CdAg₂SiS₃Se (#8)
functional: DFT-r2SCAN
hole effective mass (harmonic mean over directions): 1.053 m0

Li3BrI2 (Imm2)
functional: MGGAC
remark: doubtful
hole effective mass (harmonic mean over directions): 1.290 m0

Lu6IrO12 (R-3)
functional: DFT-r2SCAN
hole effective mass (harmonic mean over directions): 2.745 m0
G_VRH: 74.12 GPa
Hill-averaged Young's modulus: 193.3 GPa
c11: 257.7 GPa
c12: 134.3 GPa
c13: 105.2 GPa

NaLiZnO2 (C2/m)
functional: DFT-r2SCAN
remark: doubtful
hole effective mass (harmonic mean over directions): 1.048 m0

RbCsSb₂S₄ (#5)
functional: DFT-r2SCAN
hole effective mass (harmonic mean over directions): 1.864 m0

W3S4Te2 (Cm)
functional: HLE16
hole effective mass (harmonic mean over directions): 1.064 m0

Sn2S3Se (Cm), sheet, 2 layers
functional: PBEsol+D3
hole effective mass (harmonic mean over directions): 0.446 m0

Pb₃STeSe (#12)
functional: vdW-DF-cx
remark: doubtful
hole effective mass (harmonic mean over directions): 0.110 m0

Rb₃KCl₈F₄ (#139)
functional: DFT-HSE06
remark: doubtful
hole effective mass (harmonic mean over directions): 2.516 m0

Hg₂Cd₂SSe₃ (#38)
functional: DFT-r2SCAN
remark: doubtful: the gap is so narrow that the bands may be inverted
hole effective mass (harmonic mean over directions): 0.091 m0

GaSe₂ (#2), freestanding sheet, 4 layers thick
functional: r2SCAN+D3(BJ)
hole effective mass (harmonic mean over directions): 1.965 m0

CdNa₂SiS₄ (#121)
functional: TASK
hole effective mass (harmonic mean over directions): 1.349 m0